1. Ca2AuSb (Fm-3m): HSE06 calculated Eg^dir 0.36 eV
2. YMnAsN (No. 59): r²SCAN calculated density 4.74 g/cm^3, decomposition energy (negative if stable) 325 meV/atom, cohesive energy 4.63 eV/atom, Fermi-level density of states 0.73 per eV per atom